Computed values

1. single Pt adatom on monolayer h-BN under 1.5% of biaxial tension: r²SCAN+rVV10 shortest adatom–B bond length at the saddle point of the hop with the lowest activation energy 2.15 Å, adatom z coordinate at the saddle point of the easiest hop, with the clean surface's topmost atom at z = 0 2.11 Å, atoms-in-molecules (AIM) charge at the saddle point of the minimum-barrier hop -0.10 e, adatom spin moment magnitude (Hirshfeld) at the lowest-barrier hopping saddle point 0.00 μ_B